Calculated properties

Calculations on layered hexagonal GaN alloyed with B (16.7% of the cation sublattice), flat layers imposed (epitaxially strained to the (0001) plane of the wurtzite phase at -1% biaxial strain, single Ga40B8N48 SQS) with r²SCAN+rVV10 yield an effective coordination number of Ga of 3.2, a mean bond length of gallium atoms of 1.852 Å, an effective coordination number of B of 3.0, a mean bond length of boron atoms of 1.475 Å, an effective coordination number of N of 2.4 and a mean bond length of nitrogen atoms of 1.700 Å.

Calculations on the gas-phase EI fragmentation pathway V(SiH3)Cl3 + e⁻ → V(SiH3)Cl2 + Cl⁺ + 2e⁻ with CCSD(T)//ωB97X-D3(BJ) (remark: not checked against measurements; some of this molecule's thresholds have a large triples correction) yield a thermodynamic energy threshold E_thr at 0 K of 16.53 eV.

Calculations on the process Mo(NH3)Br3(a) → Mo(HBr)(NH2)Br2(a) on a β-Mo2N(001) slab terminated by Mo/N with harmonic transition-state theory on r²SCAN+rVV10//rev-vdW-DF2 (remark: the same calculation in rev-vdW-DF2 missed its lab check on barriers; may include the slab's own magnetism; the barrier may be far too high, as the path may not begin at the reactant's lowest pose; only an estimate, as no saddle converged) yield a base-10 logarithm of the forward reaction rate constant in s⁻¹ at 200 °C of -4.0, a base-10 logarithm of the forward reaction rate constant in s⁻¹ at 300 °C of -0.8 and a base-10 logarithm of the forward reaction rate constant in s⁻¹ at 400 °C of 1.4.

With HSE06 + Boltzmann transport with a constant mean free path, we obtain for Li4Sr3Sb4 (space group Immm) (r2SCAN structure, axes a < b < c) (remark: the same calculation in r2SCAN missed its lab check; without dispersion, so weakly bound layers or chains may lie too far apart; its Fermi surface is small, so slight doping could change this greatly; so anisotropic that a polycrystal's value can lie far from the mean) a 295 K Hall concentration (unsigned, from the mean Hall coefficient) of 0.185 ×10²² cm⁻³ and a Hall mobility at 295 K divided by the mean free path in nm of 0.919 cm² V⁻¹ s⁻¹.

With ωB97M-V//ωB97X-D3(BJ), we obtain for gaseous InMeEt⁻ (anion of: ethyl(methyl)indium) a spin degeneracy of the electronic ground state of 1.

With rev-vdW-DF2, we obtain for the band of the skeletal bend at C bonded to three C and N (mixed with the skeletal bend at Mo bonded to three N and O; rock of CH3 bonded to C; the 2nd highest in wavenumber of 3 such; one mode per cell) at the reacting site after the step O-H* + Mo(NtBu)2(NMe2)2 → O-Mo(NtBu)2(NMe2)* + HNMe2 on α-cristobalite SiO2(101) with 4.9 single silanols per nm² (1.6 nm² cell) (remark: such values missed their lab check in r2SCAN+rVV10; the product may have lower forms) an ω_harm of 454 cm^-1.

Calculations on one HF molecule in hydrogenated amorphous silicon carbon nitride (SiCN:H) with 39 at.% H (model composition Si36N22C28H54) (most stable location in one simulation box, center-to-nearest-atom distance in undisturbed glass: 2.25 Å, shortest contact: H···N 1.53 Å) with r²SCAN+rVV10 (remark: not checked against measurements; the glass is a bond-switching model; for the intact gas, which may also react with the glass) yield an insertion energy (from the gas phase, negative when bound) of -0.82 eV and a solution-energy zero-point correction ΔE_ZPE of 0.06 eV.

Calculations on an O atom (bonded to 1 In and 2 Ga at 1.85 to 2.12 Å) in In-Ga-O in the amorphous phase (In:Ga at. ratio 1:2) (quenched structure 1, no defects) with HSE06 on r²SCAN geometries (remark: such values missed their lab check; a learned potential made the glass) yield a NQCC C_Q for ¹⁷O of 4.69 MHz.